First-principles data

With r²SCAN, we obtain for Ba2 H1 O3 Sc1 (I4mm) an rms thermal displacement of Ba atoms parallel to c at 298 K of 0.080 Å, a Ba RMS displacement ⊥ c at 298 K of 0.088 Å, an rms thermal displacement of Sc atoms parallel to c at 298 K of 0.084 Å, a Sc RMS displacement ⊥ c at 298 K of 0.065 Å, an rms thermal displacement of O atoms parallel to c at 298 K of 0.104 Å and an O RMS displacement ⊥ c at 298 K of 0.098 Å.